formula & system & functional & remark & result \\
\hline
gaseous MnF2 & name: manganese difluoride & ωB97M-V//ωB97X-D3(BJ) & - & weight of Mn-centered 4s orbitals in the relaxed anion's excess-electron orbital 68 %; weight of Mn-centered 3d orbitals in the relaxed anion's excess-electron orbital 25 %; proportion of the added electron's orbital lying outside the occupied shells of the free atoms at the optimized anion geometry 7 %; √⟨r²⟩ of the excess-electron orbital at the anion's equilibrium structure 2.2 Å \\
gaseous MnCl & name: manganese monochloride & ωB97M-V//ωB97X-D3(BJ) & - & weight of Mn-centered 4s orbitals in the relaxed anion's excess-electron orbital 80 %; weight of Mn-centered 3d orbitals in the relaxed anion's excess-electron orbital 7 %; proportion of the added electron's orbital lying outside the occupied shells of the free atoms at the optimized anion geometry 8 %; √⟨r²⟩ of the excess-electron orbital at the anion's equilibrium structure 2.2 Å \\
gaseous MnI & name: manganese monoiodide & ωB97M-V//ωB97X-D3(BJ) & - & weight of Mn-centered 4s orbitals in the relaxed anion's excess-electron orbital 77 %; weight of I-centered 5p orbitals in the relaxed anion's excess-electron orbital 10 %; weight of Mn-centered 3d orbitals in the relaxed anion's excess-electron orbital 6 %; proportion of the added electron's orbital lying outside the occupied shells of the free atoms at the optimized anion geometry 6 %; √⟨r²⟩ of the excess-electron orbital at the anion's equilibrium structure 2.3 Å \\
gaseous MnH & name: manganese monohydride & ωB97M-V//ωB97X-D3(BJ) & - & weight of Mn-centered 4s orbitals in the relaxed anion's excess-electron orbital 61 %; weight of Mn-centered 3d orbitals in the relaxed anion's excess-electron orbital 13 %; weight of H-centered 1s orbitals in the relaxed anion's excess-electron orbital 13 %; proportion of the added electron's orbital lying outside the occupied shells of the free atoms at the optimized anion geometry 13 %; √⟨r²⟩ of the excess-electron orbital at the anion's equilibrium structure 2.3 Å \\
gaseous MnMe2 & name: dimethylmanganese & ωB97M-V//ωB97X-D3(BJ) & - & weight of Mn-centered 4s orbitals in the relaxed anion's excess-electron orbital 46 %; weight of Mn-centered 3d orbitals in the relaxed anion's excess-electron orbital 36 %; proportion of the added electron's orbital lying outside the occupied shells of the free atoms at the optimized anion geometry 13 %; √⟨r²⟩ of the excess-electron orbital at the anion's equilibrium structure 2.5 Å \\
gaseous Mn(MeCp) & name: (methylcyclopentadienyl)manganese & ωB97M-V//ωB97X-D3(BJ) & - & weight of Mn-centered 4s orbitals in the relaxed anion's excess-electron orbital 87 %; proportion of the added electron's orbital lying outside the occupied shells of the free atoms at the optimized anion geometry 9 %; √⟨r²⟩ of the excess-electron orbital at the anion's equilibrium structure 2.3 Å \\
gaseous Mn(O2CH)2 & name: bis(formato)manganese & ωB97M-V//ωB97X-D3(BJ) & a ground state's spin is unsure & weight of Mn-centered 4s orbitals in the relaxed anion's excess-electron orbital 60 %; weight of O-centered 2p orbitals in the relaxed anion's excess-electron orbital 9 %; proportion of the added electron's orbital lying outside the occupied shells of the free atoms at the optimized anion geometry 27 %; √⟨r²⟩ of the excess-electron orbital at the anion's equilibrium structure 2.1 Å \\
gaseous MnMe & name: methylmanganese & ωB97M-V//ωB97X-D3(BJ) & - & weight of Mn-centered 4s orbitals in the relaxed anion's excess-electron orbital 67 %; weight of Mn-centered 3d orbitals in the relaxed anion's excess-electron orbital 12 %; weight of C-centered 2p orbitals in the relaxed anion's excess-electron orbital 5 %; proportion of the added electron's orbital lying outside the occupied shells of the free atoms at the optimized anion geometry 12 %; √⟨r²⟩ of the excess-electron orbital at the anion's equilibrium structure 2.5 Å \\